DFT results

Within HSE06 on r²SCAN geometries, interstitial K at the Lomer edge dislocation in Si (Fd-3m) (Burgers vector 1/2⟨110⟩, line along ⟨110⟩, glide plane (001), core structure: 5/7 ring, one defect per 15.4 Å of line) (remark: not checked against measurements; the crystal between the cell's cores is strongly sheared) is found to have a stable q (core site, E_F − E_V = E_g/2) of 1 e, a thermodynamically stable defect charge state in bulk, midgap Fermi level of 1 e and a +1/-1 charge-state transition energy in the bulk crystal, away from the dislocation, referenced to the bulk valence band edge of 0.87 eV.